Computed values

Q: What does HSE06 on r2SCAN geometries give for interstitial O at the 90° Shockley partial in Si in Fd-3m (Burgers vector 1/6⟨112⟩, line along ⟨110⟩, glide plane (111), core structure: glide set, with the single-period reconstruction, one defect per 15.4 Å of line) (remark: not checked against measurements)?
A: The most stable charge state at the dislocation core with the Fermi level at mid-gap is 0.00 e and the stable q (bulk site, EF − EV = Eg/2) is 0.00 e.

Q: What does r2SCAN on r2SCAN+rVV10 geometries give for the reaction Si-CH3 + H2S → Si-SH + CH4 of one molecule with one Si-CH3 bond in organosilicate glass (SiCOH) with two methyl groups to three Si (modelled as Si27C18O45H54) (mean over 3 typical bonds) (remark: the same calculation in r2SCAN+rVV10 missed its lab check on reaction energies; the glass is a bond-switching model)?
A: The overall reaction energy from the separated molecule and glass to the reacted glass and gaseous by-product (negative if exothermic) is -0.63 eV.

Task: estimate the LAK on r2SCAN geometries result for an O atom (bonded to 1 In, 2 Ga and 1 Zn; 3.58 Å from the defect) at interstitial H (charge +1; as a hydroxyl; nearest metals Zn at 2.3 Å, Zn at 2.4 Å, Zn at 2.8 Å, In at 2.9 Å and Zn at 2.9 Å) in amorphous In-Ga-Zn oxide (In:Ga:Zn = 4:2:3) (remark: such values missed their lab check; a learned potential made the glass; the sign means little, as η is near 1).
Answer: ¹⁷O C_Q -2.28 MHz

Task: estimate the ωB97X-D3(BJ) result for gaseous Ni(CO)3(OH2) (name: aquatricarbonylnickel).
Answer: largest ∠C–Ni–O 104 deg

Task: estimate the r2SCAN+rVV10 result for a 4-atom Rh cluster on bare TiN(100) (lowest heaped or upright form).
Answer: shortest intracluster Rh–Rh distance 2.48 angstrom, shortest distance to a surface N atom 1.94 angstrom, Q_Bader of the cluster -1.33 e, net spin magnetisation of the cluster by Hirshfeld partitioning 0.0 Bohr magnetons and energy to detach the cluster from the support with its shape held frozen (positive if bound) 8.95 eV

Q: What does ωB97M-V//ωB97X-D3(BJ) give for SiCl(SH)⁺ formation from gas-phase SiCl2(SH) (e⁻ + SiCl2(SH) → SiCl(SH)⁺ + Cl + 2e⁻) (remark: not checked against measurements)?
A: The thermochemical reaction threshold ΔE(0 K) is 11.80 eV.

Task: estimate the ωB97M-V//ωB97X-D3(BJ) result for the gas-phase dissociative ionization e⁻ + FeCp(OH) → FeCp + OH⁺ + 2 e⁻ (remark: not checked against measurements; a ground state's spin is unsure).
Answer: thermochemical reaction threshold ΔE(0 K) 17.60 eV

Task: estimate the HSE06 on r2SCAN geometries result for a Ga atom (bonded to 4 O at 1.81 to 1.88 Å) in InGaZnO4 quenched into the amorphous state at 270 K ps⁻¹ (sample 6, generated by quenching, no defect introduced) (remark: such values missed their lab check; a learned potential made the glass).
Answer: ⁷¹Ga quadrupole coupling C_Q (eQV_zz/h) 15.0 MHz

Q: What does r²SCAN give for an interstitial Mo atom in phosphosilicate glass with P/Si ratio 1/8 (q = +3, ensemble mean over amorphous models, lowest-energy site in each) (remark: the glass is a bond-switching model)?
A: The net atomic charge of Mo from Bader analysis is 2.00 e and the total magnetic moment is 3 Bohr magnetons.

Q: What does transition-state theory on HSE06-D3(BJ)//r2SCAN+rVV10 give for the reaction [C11H19O2]* + Ru(tmm)(CO)3 → [C11H19O2]Ru(tmm)(CO)2* + CO (Ru(tmm)(CO)3 = tricarbonyl(trimethylenemethane)ruthenium) at a full inhibitor layer of 2,2,6,6-tetramethyl-3,5-heptanedione (enol) (bound by Hthd + OH* → C11H19O2* + H2O; 1.4 per nm²) on a-SiO2 with an OH site density of 4.1 sites/nm² (1.45 nm² supercell, gas pressure 10 Pa) (remark: not checked against measurements; an unconfirmed saddle; one patch of a glass that a learned potential made; the reference layer relaxed to a lower form; the slab has a lower form; with estimated vibrations)?
A: The log10 of the net rate per site in s⁻¹ at 150 °C, ignoring competing reactions is -25.8, the log10 of the net rate per site in s⁻¹ at 250 °C, ignoring competing reactions is -21.2 and the log10 of the net rate per site in s⁻¹ at 350 °C, ignoring competing reactions is -18.0.

Task: estimate the RPBE result for a single W adatom at an A step (with a square microfacet) of Pt(111) (remark: the same calculation in r2SCAN+rVV10 missed its lab check on metal adatoms; the adatom is metastable, as it's lower once it enters or rearranges the surface).
Answer: adatom adsorption energy at the lower step edge, referenced to the isolated atom (negative if bound) -7.135 eV

Task: estimate the B2GP-PLYP-D3(BJ)//ωB97X-D3(BJ) result for OH⁻ formation via the gas-phase ion-pair process Cd(OH) + e → OH⁻ + Cd⁺ + e (remark: not checked against measurements).
Answer: thermochemical reaction threshold ΔE(0 K) 8.43 eV